Computed values

[r2SCAN+rVV10] WSn2S4Se2 (No. 12): volume = 22.8 Å³ per atom
[DFT-PBEsol] Ni2AuZn (No. 123), at 5 GPa: calculated band gap = 0.00 eV
[PET-OMAD-S (machine-learned potential)] Ta5Nb2 (No. 139), under biaxial strain of -4.5% in the (001) plane: volume = 17.0 Å³ per atom
[hybrid DFT (HSE06)] Rb2CaMgAs2 (No. 115): density = 3.348 g/cm³, mean distance to the nearest neighbour = 3.121 Å, lattice constant a = 4.861 Å, lattice constant c = 8.083 Å, mean distance from the As site to its 4 nearest neighbours = 2.862 Å